Cs$_2$SnSe$_2$S [C2/m, #12] by r2SCAN+rVV10 -> calculated E$_g$^dir 2.40 eV, calculated SOC-corrected band gap 2.39 eV
francium europium silver fluoride (Fr$_2$EuAgF$_6$) [Fm-3m, #225] by HSE -> calculated E$_g$^dir 2.84 eV